First-principles data

Within r²SCAN, SiGe (F-43m) with B on 6.25% of the Si sites (1.5×10²¹ cm⁻³) (ordered alloy, periodic array of neutral dopants, at the undoped r2SCAN lattice, no spin-orbit coupling) (remark: not checked against measurements) is found to have a Fermi level below the valence band edge (undoped host with as many holes in jellium) of 0.448 eV.
Within r²SCAN, an O atom (bonded to 3 In; 3.54 Å from the defect) at an O vacancy (charge +2; the missing O was bonded to 1 In, 1 Ga and 2 Zn; nearest metals Zn at 2.0 Å, Zn at 2.3 Å, In at 2.6 Å, Ga at 2.6 Å and In at 3.3 Å) in In-Ga-Zn oxide (amorphous, 3:1:2 metal atomic ratio) (remark: such values missed their lab check; a learned potential made the glass) is found to have a quadrupole coupling C_Q of ¹⁷O of 4.55 MHz and a field-gradient asymmetry η of 0.63.
gaseous SiH2(nBu) (name: butyldihydridosilicon) was studied in B2GP-PLYP-D3(BJ)//ωB97X-D3(BJ) (remark: not checked against measurements), where its vertical ionization energy equals 7.83 eV, its adiabatic ionization energy equals 6.63 eV, its vertical electron affinity equals 0.50 eV and its anion vertical detachment energy equals 1.60 eV.
the reaction CN* → C* + N* on N-terminated ε-TaN(10-11) was studied in optB88-vdW//rev-vdW-DF2 (remark: the same calculation in rev-vdW-DF2 missed its lab check), where its activation barrier from the adsorbed reactant equals 2.18 eV.
Within rev-vdW-DF2, the band of the O-H stretch of hydrogen-bonded OH bonded to two Hf (2 modes per cell) at the reacting site before the step O-H* + SiMe3(NMe2) → O-SiMe3* + HNMe2 on hydroxylated m-HfO2(-111) with 2.3 terminal and 2.3 bridging OH groups per nm² (cell area 1.3 nm²) (remark: not checked against measurements) is found to have an infrared intensity (per cell, field normal to the surface) of 74 km/mol.
(cyclopentadienyl)trimethoxohafnium adsorbed on SiOCH model surface of methylated a-SiO2 (2.8 Si-CH3/nm², 1.4 OH/nm²) (1.45 nm² supercell) was studied in transition-state theory on rev-vdW-DF2//r2SCAN+rVV10 (remark: not checked against measurements; one patch of a glass that a learned potential made; the slab may have a lower form), where its log10 of the rate constant of molecular desorption in s⁻¹ (150 °C) equals 12.3.
A surface Al atom (bonded to 3 O, and to C of the adsorbate; 0.3 Å above the adsorbate-free surface's top heavy atom) beside intact adsorbed thiophene on bare α-Al2O3(0001) (coverage 0.73 per nm²) was studied in r2SCAN on r2SCAN+rVV10 geometries, where its Bader charge of Al (ground state) equals 2.45 e and its Bader charge of Al (with the core hole, counting its charge) equals 2.83 e.
the reaction CH3C(CH2)CH3* → CH3C(CH)CH3* + H* on Cu(111) was studied in rev-vdW-DF2, where its C-H distance in the transition state (breaking bond) equals 1.70 Å, its magnitude of the transition state's imaginary frequency (rigid slab) equals 1050 cm-1, its net Bader charge on the adsorbate in the transition state equals -0.28 e and its zero-point correction to the forward barrier equals -0.20 eV.
Within HSE06, the N_O defect in a-In-Ga-Zn-O with a cation ratio of In:Ga:Zn = 2:1:1 (Fermi level at the conduction band edge, reference states ½N2 and ½O2, oxygen site with original nearest neighbors Ga (1.87 Å) and In (2.10, 2.25 Å)) (remark: a learned potential made the glass; not checked against measurements, and a related check on crystals missed; one site in one model) is found to have a formation energy (charge +1) of 4.97 eV and a formation energy (charge -1) of 3.81 eV.
Within r2SCAN ΔSCF on r2SCAN+rVV10 geometries, an O atom (in CO; bonded to C) of reacted Mo(CO)6 (split into C5MoO5 (on Al and Ni) and CO (on Ni)) on NiAl(110) (clean surface) (surface concentration Γ = 1.08 nm⁻²) (remark: its lab check passed, but had no case like this; other products may be lower) is found to have a core-level O 1s binding energy (from the Fermi level, calibrated to one measured line) of 532.34 eV.
an isolated system of one neutral zirconium atom and one neutral barium atom (lowest state found, referenced to the free atoms) was studied in scalar-relativistic ωB97M-V (remark: not checked against measurements), where its interaction energy (0.8 Å apart) equals 638.8 eV, its interaction energy (0.9 Å apart) equals 412.1 eV, its interaction energy (1 Å apart) equals 275.1 eV, its interaction energy (1.1 Å apart) equals 186.5 eV, its interaction energy (1.2 Å apart) equals 127.0 eV and its interaction energy (1.3 Å apart) equals 87.38 eV.
Within RPBE, Au on Zn(0001) in pseudomorphic registry (remark: the same calculation in r2SCAN+rVV10 missed its lab check on wetting; a layer relaxed to another structure in this method) is found to have an energy per atom to add monolayer 2 from the unstrained bulk metal of 0.19 eV.
Within ωB97X-D3(BJ), gaseous ClF3⁻ (doublet, anion of: chlorine trifluoride) is found to have a zero-point energy of 0.130 eV.
Within r2SCAN with semicore states, a Ga atom (bonded to 5 O at 1.91 to 2.09 Å) in amorphous In-Ga-Zn oxide (In:Ga:Zn = 2:1:2) (defect-free, quenched sample 1) (remark: such values missed their lab check; a learned potential made the glass) is found to have a quadrupole coupling C_Q of ⁷¹Ga of -17.0 MHz.
the reaction Ru(dmpd)* → Ru* + dmpd* on Ru(0001) (dmpd: 2,4-dimethylpentadienyl) was studied in RPBE//rev-vdW-DF2 (remark: this method puts whole depositions too far uphill), where its reaction energy (each species adsorbed separately) equals 0.05 eV.
A Ga atom (neighbours O at 1.80, 1.85 and 1.86 Å; nearest metal Zn at 2.81 Å; 1.59 Å from the defect) with the most spin in its sphere at an O vacancy holding one H (charge 0; as H on metal; the missing O was bonded to 2 Ga and 1 Zn; nearest metals Ga at 1.6 Å, Zn at 2.1 Å, Ga at 2.3 Å, Ga at 3.1 Å and Zn at 3.1 Å) in In-Ga-Zn oxide (amorphous, 1:2:1 metal atomic ratio) was studied in HSE06 on r2SCAN geometries (remark: a learned potential made the glass; this form is never the stable one in HSE06), where its net s spin on the atom (in its PAW sphere) equals 0.080 electrons, its net p spin on the atom (in its PAW sphere) equals 0.112 electrons and its net d spin on the atom (in its PAW sphere) equals 0.013 electrons.
A C atom (in C13H17HfO; bonded to 3 C and Hf; one of 2 alike) of the adsorbed product of the step Si-H* + Hf(MeCp)2Me(OMe) → Si-Hf(MeCp)2(OMe)* + CH4 on Si(100)-(2×1):H with H–Si–Si–H dimers (surface concentration Γ = 0.85 nm⁻²) was studied in HSE06 ΔSCF on r2SCAN+rVV10 geometries (remark: not checked against measurements; the product may have lower forms), where its core-level C 1s binding-energy shift (relative to C bonded to 3 C and Hf in gaseous Hf(MeCp)2Me(OMe)) equals -0.24 eV.
Within transition-state theory on r2SCAN+rVV10, (1-ethyl-1,4-cyclohexadiene)(ethylbenzene)ruthenium adsorbed on a full inhibitor layer of bis(dimethylamino)dimethylsilane (bound by SiMe2(NMe2)2 → SiC4H12N* + C2H6N*; 1.1 per nm²) on clean (100)-oriented TiN surface (1.78 nm² supercell) (remark: not checked against measurements; its electronic state is in doubt; with estimated vibrations) is found to have a Arrhenius activation energy of molecular desorption (250 °C) of 0.70 eV, a log10 of the prefactor of molecular desorption in s⁻¹ (250 °C) of 19.1, a log10 of the rate constant of molecular desorption in s⁻¹ (150 °C) of 10.7 and a log10 of the rate constant of molecular desorption in s⁻¹ (250 °C) of 12.3.
Within r2SCAN with HSE06 band edges, substitutional boron on the oxygen site in polar orthorhombic ZrO2 (4a Wyckoff site, 4 Zr + 3 O neighbours at a mean 2.35 Å, growth conditions most favourable to the defect, Δμ_B = -1.37 eV, Δμ_O = -5.37 eV) (remark: not checked against measurements) is found to have a formation energy with Fermi level at valence band top (charge +3) of -6.67 eV, a formation energy with Fermi level at valence band top (charge +2) of -2.77 eV, a formation energy with Fermi level at valence band top (charge +1) of 0.91 eV, a formation energy with Fermi level at valence band top (charge -1) of 9.40 eV, a formation energy with Fermi level at valence band top (charge -2) of 13.57 eV and a formation energy with Fermi level at valence band top (charge -3) of 17.67 eV.
Within a collision-limit estimate on PBE0-D3(BJ), the gas-phase reaction InCl2I → InClI + Cl (remark: not checked against measurements) is found to have a log10 of an upper bound on the high-pressure rate constant in s⁻¹ (200 °C) of -21.2, a log10 of an upper bound on the high-pressure rate constant in s⁻¹ (300 °C) of -14.5 and a log10 of an upper bound on the high-pressure rate constant in s⁻¹ (400 °C) of -9.8.
Substitutional tungsten on the aluminum site in Al3Ru2 (space group I4/mmm, no. 139) (aluminum site at Wyckoff position 4e) was studied in r2SCAN + defect scattering theory (remark: not checked against measurements), where its residual resistivity in the dilute limit (averaged over directions) equals 28.5 μΩ cm per at.%, its residual resistivity in the dilute limit (along a) equals 11.5 μΩ cm per at.% and its residual resistivity in the dilute limit (along c) equals 62.4 μΩ cm per at.%.
Within r²SCAN, a Zn atom (bonded to 3 O and 2 H; to 4 O without the defect; 1.76 Å from the defect) at an O vacancy holding two H (charge 0; as two H on metals; the missing O was bonded to 4 Zn; nearest metals Zn at 1.9 Å, Zn at 2.0 Å, Zn at 2.1 Å, Zn at 2.1 Å and Zn at 3.7 Å) in In-Ga-Zn oxide (amorphous, 1:1:4 metal atomic ratio) (remark: such values missed their lab check; a learned potential made the glass; includes a lasting rearrangement of the glass) is found to have a quadrupole coupling C_Q of ⁶⁷Zn of 10.9 MHz and a field-gradient asymmetry η of 0.87.
Within r2SCAN-D4//ωB97X-D3(BJ), the gas-phase electron-impact dissociative ionization CuI + e⁻ → I⁺ + Cu + 2e⁻ (remark: not checked against measurements; includes a large, rough spin-orbit shift) is found to have a thermochemical threshold energy at 0 K of 13.23 eV.
A C atom (in C5H8InO3; bonded to O and 2 C; one of 2 alike) of the adsorbed product of the step O-In(acac)2* + H2O → O-In(OH)(acac)* + Hacac (earlier: In(acac)3 binds at O-H and loses acac as Hacac) on amorphous InGaZnO4 surface with OH at an areal density of 6.9 nm⁻² (surface concentration Γ = 0.86 nm⁻²) was studied in HSE06 ΔSCF on r2SCAN+rVV10 geometries (remark: not checked against measurements; one small patch, and a learned potential made the glass; the surface is metastable, as it has a lower form; the product may have lower forms), where its core-level C 1s binding-energy shift (relative to C bonded to O and 2 C in gaseous In(acac)3) equals -0.43 eV.
Within r2SCAN + Boltzmann transport, Os2Al3-type Ru2Al3(110) under a thin melt-quenched Al2O3 layer (layer of 51 atoms per nm², mean of 2 samples, 155 Å² surface cell) (remark: this method missed its lab check on pure metals; a learned potential made the layer) is found to have a diffuseness 1 - p of electron scattering (share of drift momentum lost, 0 if specular) of 0.844, an added resistivity times thickness per surface of a thick film (averaged over current directions) of 42.98 μΩ cm nm, an added resistivity times thickness per surface of a thick film (current along [1-10]) of 29.04 μΩ cm nm and an added resistivity times thickness per surface of a thick film (current along [001]) of 56.90 μΩ cm nm.
An O atom (bonded to 3 Ga; 2.43 Å from the defect) at interstitial H (charge -1; as H on metal; nearest metals Ga at 1.7 Å, Ga at 1.8 Å, Ga at 2.6 Å, Ga at 3.2 Å and Ga at 3.4 Å) in amorphous form of Ga2O3 was studied in r²SCAN (remark: such values missed their lab check; a learned potential made the glass; usually not the lowest form at this charge), where its quadrupole coupling C_Q of ¹⁷O equals 5.92 MHz and its field-gradient asymmetry η equals 0.50.
Within r²SCAN, O-vacancy defect near the interface of an amorphous HfO2 film on amorphous InGa3Zn2O8 (within non-crystalline InGa3Zn2O8, 0.7 Å from interface no. 2) (remark: one site in one model; one charge is only metastable; a lower structure may be missing; the same calculation in HSE06 missed its lab check) is found to have a transition level above valence band of amorphous InGa3Zn2O8 (+2/+1) of 2.86 eV.
Within B2GP-PLYP-D3(BJ)//ωB97X-D3(BJ), the gas-phase dissociative ionization e⁻ + HfCpH2 → HfH2⁺ + Cp + 2 e⁻ (remark: not checked against measurements) is found to have a thermochemical threshold energy at 0 K of 11.93 eV.
Within harmonic transition-state theory on optB88-vdW//rev-vdW-DF2, the dissociation of adsorbed CH2NH into adsorbed CHNH and H on the Al/Co-terminated CoAl(110) surface (remark: the same calculation in rev-vdW-DF2 missed its lab check on barriers) is found to have a log10 of the forward rate constant in s⁻¹ (200 °C) of 12.9, a log10 of the forward rate constant in s⁻¹ (300 °C) of 13.0, a log10 of the forward rate constant in s⁻¹ (400 °C) of 13.0, a log10 of the backward rate constant in s⁻¹ (300 °C, per site at unit coverages) of 7.4 and a log10 of the reaction probability per collision from the gas (300 °C) of 0.0.
a shorted metal-ferroelectric-metal structure of Pca2_1 Hf0.5Zr0.5O2(001) with Mo(110) as top and bottom electrodes (8 cation planes thick, ordered alloy, bcc Mo strained to fit the film, abrupt single-domain model, polarization counted from cubic fluorite, with Y in place of all the outermost cations and 1/2 O removed for each outermost cation at its top interface, polarized away from the top interface, planes counted from the interface that the polarization points away from) was studied in r2SCAN+rVV10 (remark: not checked against measurements), where its density of states at the Fermi level in cation plane 7 equals 0.0085 per eV per cation and its density of states at the Fermi level in cation plane 8 equals 0.18 per eV per cation.
Si3Ge (P-4m2) with Ga on 1.04% of the Si sites (3.8×10²⁰ cm⁻³) (ordered alloy, periodic array of neutral dopants, site beside 2 Si and 2 Ge, at the undoped r2SCAN lattice, site symmetry mm2, no spin-orbit coupling) was studied in LAK on r2SCAN geometries (remark: not checked against measurements; another form is close in energy, and other methods may prefer it), where its number of free holes per dopant equals 1.
The mean line of the regular O atoms inside the amorphous Al2O3 in a stack of amorphous Al2O3 on amorphous In3GaZn2O8 was studied in r2SCAN ΔSCF on HSE06 geometries (remark: one small model of the interface; includes this model's interface dipole), where its core-level O 1s binding-energy shift (relative to the mean line inside the amorphous In3GaZn2O8) equals 0.97 eV.